PtPd$_{2}$Cu (space group P4/mmm) / PET-MAD-S 1.6 (machine-learned potential) / bulk modulus: 189 GPa
CrRh$_{4}$ (space group I4/mmm) / GGA-PBEsol / bulk modulus: 290 GPa
Cs$_{2}$K$_{2}$ZnAs$_{2}$ (space group R-3m) / SOGGA / bulk modulus: 14 GPa
Y$_{2}$ZrN$_{2}$ (space group R-3m) / rVV10 / bulk modulus: 115 GPa